DFT results

## amorphous InGaZnO4 of low density (5.53 g/cm³), O atom (bonded to 2 In and 1 Zn; 3.04 Å from the defect) (the lower in coupling of 2 such) at an O vacancy holding one H (charge +1; as H on metal; the missing O was bonded to 3 In and 1 Zn; nearest metals In at 1.8 Å, In at 2.5 Å, In at 2.8 Å, In at 2.9 Å and Zn at 3.0 Å)
DFT (r2SCAN) results
remark: such values missed their lab check; a learned potential made the glass
C_Q(¹⁷O): 5.30 MHz
quadrupole asymmetry parameter η: 0.24